Simulation summary

WC predicts that a sheet of VFeBr6 in R3 (1 layer) (remark: not the ground state) has a net moment of 0.79 μB per atom. DFT (PBEsol) gives the EuIn2Bi2(10-10) surface in P-3m1, #164 (thickness t = 4.6 Å) a net moment of 1.41 μB per atom.